Calculated properties

At the DFT (r2SCAN) level, an In atom (bonded to 5 O; to 6 O without the defect; 3.60 Å from the defect) at interstitial H (charge -1; as a hydroxyl; nearest metals In at 2.4 Å, In at 2.7 Å, In at 2.7 Å, In at 2.8 Å and Zn at 2.8 Å) in amorphous In-Zn-O with In:Zn = 2:1 (remark: such values missed their lab check, which had only other elements; a learned potential made the glass; the structure isn't a minimum in HSE06; it may ionize in a larger cell; metals trap two of the electrons, and in HSE06 such forms are almost never as stable as charge +1) shows a ¹¹⁵In C_Q of -290 MHz and an asymmetry ηQ of the quadrupole coupling tensor of 0.30. According to HSE06 on r2SCAN geometries, an In atom (bonded to 5 O; to 6 O without the defect; 2.46 Å from the defect) at an O vacancy (charge 0; the missing O was bonded to 2 In and 1 Ga; nearest metals Ga at 1.6 Å, In at 1.8 Å, In at 2.5 Å, In at 3.3 Å and In at 3.5 Å) in amorphous multicomponent oxide with In, Ga and Zn cations in a mole ratio of 4:1:1 (remark: such values missed their lab check, which had only other elements; a learned potential made the glass) has a ¹¹⁵In C_Q of 330 MHz.